DFT results

At the DFT-HSE06 level, LiCaAs in Pnma shows a calculated minimum direct band gap of 1.83 eV, a density of 3.29 g cm⁻³ and an energy relative to competing phases of -81 meV atom⁻¹.
According to AMSET (on r²SCAN's bands), CaBi2O5 in Pbca has an electron mobility μ_n in the solar cell of 33.7 cm² V⁻¹ s⁻¹ and a μ_p in the cell of 1.3 cm² V⁻¹ s⁻¹.
At the DFT-r2SCAN level, dicesium disulfide (Cs2S2) in Immm shows a net magnetic moment μ of 0.0 μB per atom.
At the DFT-r2SCAN level, Li2Al2SiO6 in C222 shows a V/N of 12 A^3/atom.
According to DFT-r2SCAN, Fe13Ir3 in P4/mmm has a density of 10.85 g cm⁻³, an energy relative to competing phases of -3 meV atom⁻¹, a cohesive energy (E_coh) of 5.26 eV/atom and a DOS at the Fermi level of 0.42 per eV per atom.
At the DFT-r2SCAN level, Ca5Y3Se8 in R-3m shows a density of 4.56 g cm⁻³, an energy relative to competing phases of 16 meV atom⁻¹, a cohesive energy (E_coh) of 4.88 eV/atom and a DOS at the Fermi level of 0.34 per eV per atom.
At the QSGW level, MgHgSn2As4 in I-4 shows a calculated band gap of 0.6 eV.
At the r²SCAN+U level, Ti2VO5 in Cm shows a density of 4.05 g cm⁻³.